{"compound": "underdense amorphous InGaZnO₄ of density 4.75 g/cm³", "system": "O atom (bonded to 2 In and 1 Ga; 3.42 Å from the defect) at an O vacancy (charge 0; the missing O was bonded to 1 In, 2 Ga and 1 Zn; nearest metals Ga at 1.6 Å, In at 2.1 Å, Ga at 2.2 Å, Zn at 2.5 Å and Ga at 2.9 Å)", "method": "HSE06 on r²SCAN geometries", "remark": "such values missed their lab check; a learned potential made the glass", "¹⁷O quadrupole coupling constant (C_Q) [MHz]": 6.51}